First-principles data

compound  space group  theory  result
ZnZr2  I4/mcm, No. 140  r²SCAN  nearest neighbours (Zn–Zn) 2.43 Å; nearest neighbours (Zr–Zn) 2.93 Å
TaCs7P4  Pmn21, No. 31  r²SCAN+rVV10  nearest neighbours (Ta–P) 2.40 Å; nearest neighbours (Cs–P) 3.36 Å
AgAuTeS3  P21/m  r²SCAN  nearest neighbours (Au–S) 2.37 Å; nearest neighbours (Te–S) 2.43 Å; nearest neighbours (Ag–S) 2.51 Å
In2TlMg3Gd3  P-62m, No. 189  r²SCAN  nearest neighbours (Mg–In) 2.94 Å; nearest neighbours (Mg–Tl) 2.98 Å; nearest neighbours (Gd–In) 3.25 Å
Sr3Cu2RuO9  P-3m1  r²SCAN  nearest neighbours (Cu–O) 1.91 Å; nearest neighbours (Ru–O) 1.91 Å; nearest neighbours (Sr–O) 2.68 Å
C6H14Cl2CuN6O4  P21/c, No. 14  r²SCAN+rVV10  nearest neighbours (N–H) 1.01 Å; nearest neighbours (C–H) 1.09 Å; nearest neighbours (C–O) 1.23 Å; nearest neighbours (C–N) 1.33 Å; nearest neighbours (Cu–O) 1.94 Å; nearest neighbours (H–Cl) 2.26 Å
ScIrIn2  Cmcm  r²SCAN  nearest neighbours (Sc–Ir) 2.70 Å; nearest neighbours (Ir–In) 2.77 Å
RbNa2AcBr6  R3  r²SCAN+rVV10  nearest neighbours (Na–Br) 2.89 Å; nearest neighbours (Ac–Br) 3.05 Å; nearest neighbours (Rb–Br) 3.32 Å
SrNi2Al  P63/mmc  r²SCAN  nearest neighbours (Ni–Al) 2.42 Å; nearest neighbours (Sr–Ni) 2.95 Å
HgAg2SiTe4  I-42m, No. 121  r²SCAN+rVV10  nearest neighbours (Si–Te) 2.53 Å; nearest neighbours (Ag–Te) 2.75 Å; nearest neighbours (Hg–Te) 2.87 Å
Y2AgGa2  P4/mbm  r²SCAN  nearest neighbours (Ga–Ga) 2.62 Å; nearest neighbours (Ag–Ga) 2.76 Å; nearest neighbours (Y–Ga) 2.96 Å
In4Sc4Y5  I4/m, No. 87  r²SCAN  nearest neighbours (Sc–In) 3.02 Å; nearest neighbours (Y–In) 3.18 Å
Mn4SrO8  R-3m, No. 166  r²SCAN+U  nearest neighbours (Mn–O) 1.91 Å; nearest neighbours (Sr–O) 2.52 Å
MgNiPuO6  C2/c  r²SCAN+U  nearest neighbours (Ni–O) 1.87 Å; nearest neighbours (Pu–O) 1.94 Å; nearest neighbours (Mg–O) 2.09 Å
PtIrRhNb  Pmmm, No. 47  r²SCAN  nearest neighbours (Nb–Ir) 2.75 Å; nearest neighbours (Rh–Pt) 2.75 Å
CaPt2AlGe  P4/nmm  r²SCAN  nearest neighbours (Pt–Ge) 2.49 Å; nearest neighbours (Pt–Al) 2.53 Å; nearest neighbours (Ca–Ge) 3.17 Å